DFT results

| Formula | Space group | Case | Theory | Remark | Result | expt. |
|---|---|---|---|---|---|---|
| Cr2S3 | P-31c | - | r²SCAN | - | volume 17.3 Å³ per atom | - |
| rhombohedral SrGe(BO3)2 | R-3 | - | the Bethe-Salpeter equation (on r2SCAN's bands) | - | binding energy of the lowest singlet exciton by the Bethe-Salpeter equation 1.232 eV; height of the first bright exciton above the lowest singlet 158 meV; separation of the lowest singlet from the first that isn't dark 158 meV; total oscillator strength of the first bright exciton 2.40 per nm³; best-polarised oscillator strength of the first bright exciton 3.6 per nm³; height of the lowest singlet exciton above the lowest triplet 251.7 meV | - |
| orthorhombic Sc3Ni4As4 | Immm | - | r²SCAN | - | shear modulus 73 GPa; Young's modulus 187 GPa | - |
| monoclinic BaGaAlO4 | C2 | - | r²SCAN | - | bulk modulus 78 GPa | - |
| HgBeTe2 | I-42d | - | r2SCAN+rVV10 | - | lattice thermal conductivity along a at 300 K by the Boltzmann equation in r2SCAN 1.75 W/(m K); lattice thermal conductivity along b at 300 K by the Boltzmann equation in r2SCAN 1.75 W/(m K); lattice thermal conductivity along c at 300 K by the Boltzmann equation in r2SCAN 1.57 W/(m K); free path beyond which half of the heat is carried at 300 K by the Boltzmann equation in r2SCAN 114.1 nm; mean lattice thermal conductivity with one isotope of each element at 300 K by the Boltzmann equation in r2SCAN 1.70 W/(m K); share of the heat-carrying phonons' scattering that is by four-phonon collisions at 300 K by the Boltzmann equation in r2SCAN 24.2 % | - |
| tetragonal Zr4AuIn3 | P4/mmm | - | the Boltzmann equation for a metal (r2SCAN, scaled by Ziman's formula, with PBEsol's spin-orbit correction) | - | phonon-limited resistivity at 77 K by Ziman's formula in r2SCAN, with any correction for spin-orbit coupling 4.96 μΩ cm | - |
| orthorhombic Sb2S3 | Pnma | - | G0W0 from r2SCAN | - | electrons' onset of fast impact ionisation by G0W0 4.6 eV; calculated band gap by G0W0, as the ionisation rates use it 1.74 eV; holes' onset of fast impact ionisation by G0W0 3.9 eV; lifetime of electrons 15 eV above the conduction bottom by G0W0 0.48 fs | band gap = 1.72 eV (orthorhombic, 298 K, direct) |
| triclinic PbAuO2 | P-1 | - | HSE06 | - | calculated least direct gap 1.83 eV | - |
| CaGdHg2 | Fm-3m | (110) surface | r²SCAN | - | surface energy 0.81 J/m² | - |
| rhombohedral Sr3Ir2O9 | R-3c | - | r²SCAN | - | volume 13.0 Å³ per atom | - |
| monoclinic Mg2HgZn2Se5 | C2 | - | r2SCAN+rVV10 | - | volume 25.0 Å³ per atom | - |
| rhombohedral ZrSnO3 | R-3 | - | r2SCAN+rVV10 | - | shear modulus 24 GPa; Young's modulus 60 GPa | - |
| hexagonal Cs3Mo2O7Br | P63/mmc | - | HSE06 | - | calculated band gap 4.18 eV | - |
| InSbS | C2/m | - | HSE06 with spin-orbit coupling | - | calculated band gap 1.34 eV | - |
| tetragonal Sc4ZrN4 | I4/m | - | r²SCAN | - | plasma energy in r2SCAN 3.33 eV; resistivity at 300 K of a square wire 8 nm wide in r2SCAN 47.7 μΩ cm; phonon-limited resistivity at 77 K by Ziman's formula in r2SCAN 1.32 μΩ cm; Drude lifetime of the electrons at 300 K in r2SCAN 16.3 fs; rise of the phonon-limited resistivity with temperature at 300 K in r2SCAN 0.485 % per K; ratio of the highest to the lowest resistivity by direction in r2SCAN 1.65 | - |
| rhombohedral Zr3Ta2C5 | R-3m | - | Ziman's formula (on r2SCAN's electron-phonon coupling, with PBEsol's spin-orbit correction) | - | rise of the phonon-limited resistivity with temperature at 300 K in r2SCAN, with any correction for spin-orbit coupling 0.454 % per K | - |
| rhombohedral Ti3C2 | R-3m | - | r²SCAN | - | volume 12.1 Å³ per atom | - |
| La4GeP2 | Cmcm | - | r2SCAN, from the optical spectrum | - | plasma energy of the free electrons 2.02 eV | - |
| Ti11O14 | C2/m | - | r²SCAN | the magnetic order is undecided | net magnetic moment 0.00 μB per atom | - |
| HP3-SiS2 | - | temperature: 300 | HSE06 | - | lattice thermal conductivity in its best direction at 300 K by the Boltzmann equation in HSE06 15.31 W/(m K); mean lattice thermal conductivity with one isotope of each element at 300 K by the Boltzmann equation in HSE06 14.09 W/(m K); share of the heat-carrying phonons' scattering that is by four-phonon collisions at 300 K by the Boltzmann equation in HSE06 11.5 %; free path beyond which half of the heat is carried at 300 K by the Boltzmann equation in HSE06 47.1 nm; lattice thermal conductivity along a at 300 K by the Boltzmann equation in HSE06 13.12 W/(m K); lattice thermal conductivity along b at 300 K by the Boltzmann equation in HSE06 13.12 W/(m K) | - |
| orthorhombic CdAsP | Pna21 | temperature: 300 | r²SCAN | - | lattice thermal conductivity in its best direction at 300 K by the Boltzmann equation in r2SCAN 7.48 W/(m K); mean lattice thermal conductivity with one isotope of each element at 300 K by the Boltzmann equation in r2SCAN 7.07 W/(m K); share of the heat-carrying phonons' scattering that is by four-phonon collisions at 300 K by the Boltzmann equation in r2SCAN 8.7 %; free path beyond which half of the heat is carried at 300 K by the Boltzmann equation in r2SCAN 262.5 nm; lattice thermal conductivity along a at 300 K by the Boltzmann equation in r2SCAN 6.61 W/(m K); lattice thermal conductivity along b at 300 K by the Boltzmann equation in r2SCAN 6.85 W/(m K) | - |
| Sc6Fe2Tl | Immm | - | r²SCAN | - | shear modulus 38 GPa; Young's modulus 95 GPa | - |
| monoclinic Mg2ZnS3 | Cc | - | phonons at Γ and the response to a field (r2SCAN+rVV10) | - | static permittivity, as AMSET was given it 6.9; polar phonon's effective energy 49 meV | - |
| orthorhombic DyO(NO3) | Aem2 | - | r2SCANh | - | electronic permittivity 2.90; lowest optical vibration at Γ 78 cm⁻¹; highest vibration at Γ, with the longitudinal shift 1711 cm⁻¹ | - |
| chalcopyrite ZnGeSb2 (111) | I-42d | - | r2SCAN+rVV10 | may be polar | surface energy 0.76 J/m² | - |
| orthorhombic PdSeS | P212121 | - | r2SCAN+rVV10 | - | lattice thermal conductivity in its best direction at 300 K by the Boltzmann equation in r2SCAN 19.69 W/(m K) | - |
| trigonal Ca2In2S5 | P-3m1 | - | r²SCAN | - | electron-phonon coupling λ with 0.05 holes per atom in r2SCAN 0.116; logarithmic mean energy of the phonons that couple with 0.05 holes per atom in r2SCAN 14.6 meV; superconducting temperature by anisotropic theory with 0.05 holes per atom in r2SCAN 0.0 K; superconducting temperature with 0.05 holes per atom in r2SCAN 0.0 K | - |
| monoclinic Sc2ReSi2 | C2/m | - | r²SCAN | - | net magnetic moment 0.00 μB per atom | - |
| Sc2ZrN3 | Immm | - | r2SCAN+rVV10 | - | shear modulus 179 GPa; Young's modulus 429 GPa | - |
| monoclinic HfMoSb4 | Cm | - | HSE06 | - | formation energy -0.28 eV per atom | - |
| cubic AlTi3N4 | Pm-3m | - | phonons alone in r2SCAN, at 300 K | - | mean free path of electrons at 300 K in r2SCAN, with any correction for spin-orbit coupling 3.9 nm; phonon-limited resistivity at 300 K 21.24 μΩ cm | - |
| NiO | Fm-3m | start: HSE06 | DFT (HSE06) | - | band gap of the HSE06 run from which G0W0 starts 4.45 eV | - |